DFT results

| formula | system | theory | remark | change in transition-state energy from the clean surface, with both energies relative to the gas [eV] |
|---|---|---|---|---|
| RuO$_{4}$* dissociation to RuO$_{3}$* + O* on CH$_{3}$/Ru(0001) with 5.9 CH$_{3}$ species/nm² | supercell area of 1.02 nm² | RPBE//rev-vdW-DF2 | the clean surface's value is doubtful; the top lies below the separated reactants or products | 1.07 |
| RhCl₃* dissociation to RhCl₂* + Cl* on O/Rh(111) with 9.9 O atoms/nm² | periodic surface cell of 1.01 square nanometres | r²SCAN+rVV10//rev-vdW-DF2 | the same calculation in rev-vdW-DF2 missed its lab check on clean surfaces' barriers; the layer rearranges into a higher form than its reference, and a lower one may exist; the search may have missed a lower arrangement of the layer; the slab's lower magnetic state isn't used; the clean surface's value is doubtful | 2.93 |
| reaction MoHCp(CO)3* → MoH(cyclo[CCHCHCHCH])(CO)3* + H* on Mo(110) precovered with 11.4 H per nm² | supercell area of 1.75 nm² | rev-vdW-DF2 | this method missed its lab check on clean surfaces' barriers; the barrier may be far too high, as the path may not begin at the reactant's lowest pose; it binds differently on the clean surface | 1.09 |
| SiH$_{2}$Cl$_{2}$(ads) → SiH$_{2}$Cl(ads) + Cl(ads) on NbSi$_{2}$(10-12) (Si termination, Si precoverage 13.7 nm⁻²) | supercell area of 1.53 nm² | rev-vdW-DF2 | this method missed its lab check on clean surfaces' barriers; the layer has a lower arrangement that the search missed; it binds differently on the clean surface | 0.90 |
| reaction Ti(N(CH3)2)2Cl2* → Ti(N(CH3)2)2Cl* + Cl* on Al-terminated γ-TiAl(110) precovered with 3.7 N(CH3)2 per nm² | supercell area of 1.37 nm² | r²SCAN+rVV10//rev-vdW-DF2 | the same calculation in rev-vdW-DF2 missed its lab check on clean surfaces' barriers; the energy of spin polarization is rev-vdW-DF2's; the program warned about an electronic state; the layer rearranges into a higher form than its reference, and a lower one may exist; the slab's lower magnetic state isn't used; it binds differently on the clean surface | 2.40 |
| the reaction SiH2I2* → SiH2I* + I* on Co/Si-terminated CoSi(100) precovered with 4.3 PF3 per nm² | 1.17 nm² cell | RPBE//rev-vdW-DF2 | only an estimate, as no saddle converged; it binds differently on the clean surface | 3.67 |
| reaction Ni(iPr-amd)2* → Ni(CH3CH(CH3)NC(CH3)NC(CH3)CH3)(iPr-amd)* + H* on Al/Ni-terminated NiAl(110) precovered with 21.9 Ni per nm² | 1.64 nm² cell, iPr-amd: N,N'-diisopropylacetamidinate | r²SCAN+rVV10//rev-vdW-DF2 | the same calculation in rev-vdW-DF2 missed its lab check on clean surfaces' barriers; may include the slab's own magnetism; the program warned about an electronic state; the clean surface was searched harder than the layer; it binds differently on the clean surface | -2.68 |
| Si$_{2}$Cl$_{6}$ decomposition (Si$_{2}$Cl$_{6}$* → 2 SiCl$_{3}$*) on Si-terminated tetragonal MoSi$_{2}$(112) predosed with 12.1 F per nm² | supercell area of 1.24 nm² | optB88-vdW//rev-vdW-DF2 | the same calculation in rev-vdW-DF2 missed its lab check on clean surfaces' barriers; the surface itself rearranges; may include a further rebuilding of the surface; the clean surface's value is doubtful; only an estimate, as no saddle converged; it binds differently on the clean surface | 2.29 |
| reaction NH* + O* → OH* + N* on Si-terminated CoSi2(111) precovered with 9.9 N per nm² | supercell area of 1.12 nm² | r²SCAN+rVV10//rev-vdW-DF2 | the same calculation in rev-vdW-DF2 missed its lab check on clean surfaces' barriers; the surface itself rearranges; the program warned about an electronic state; the layer rearranges into a higher form than its reference, and a lower one may exist; may include a further rebuilding of the surface | -2.87 |
| the reaction Si3H8* → SiH3SiHSiH3* + H* on Si-terminated C54-TiSi2(111) precovered with 15.4 F per nm² | 1.36 nm² cell | optB88-vdW//rev-vdW-DF2 | the same calculation in rev-vdW-DF2 missed its lab check on clean surfaces' barriers; the layer has a lower arrangement that the search missed; the surface itself rearranges; counts from the reactant's rearranged layer; the top may be too high, as its layer is in a higher form than the reactant's; may include a further rebuilding of the surface; it binds differently on the clean surface; the clean surface's value is doubtful | 2.53 |
| reaction TiCpCl3* → Ti(cyclo[CCHCHCHCH])Cl3* + H* on Al-terminated Al3Ti(110) precovered with 7.1 CH3 per nm² | supercell area of 1.4 nm² | RPBE//rev-vdW-DF2 | the layer has a lower arrangement that the search missed; the search may have missed a lower arrangement of the layer; the layer is metastable; it binds differently on the clean surface | 2.50 |